According to r2SCAN meta-GGA, VMnGa5 (space group Cmmm) has a Mn NQCC (absolute value) of 43.8 MHz and a highest zero-field quadrupole resonance frequency of the Mn nuclei of 12.5 MHz.
According to r2SCAN meta-GGA, Sc4BiAsTe2 (space group P2/m) has an As NQCC (absolute value) of 5.81 MHz and a highest zero-field quadrupole resonance frequency of the As nuclei of 2.92 MHz.
According to r2SCAN meta-GGA, Co2GaSc2 (space group Immm) has a Co NQCC (absolute value) of 10.5 MHz, a highest zero-field quadrupole resonance frequency of the Co nuclei of 2.19 MHz, an EFG tensor eigenvalue Vzz for Ga of 10.6 ×10²¹ V/m², an EFG asymmetry parameter η at the Ga site of 0.71, a Ga NQCC (absolute value) of 44.0 MHz and a highest zero-field quadrupole resonance frequency of the Ga nuclei of 23.8 MHz.
According to r2SCAN meta-GGA, AgHf2NTi (space group P4/mmm) has a N NQCC (absolute value) of 0.439 MHz and a highest zero-field quadrupole resonance frequency of the N nuclei of 0.333 MHz.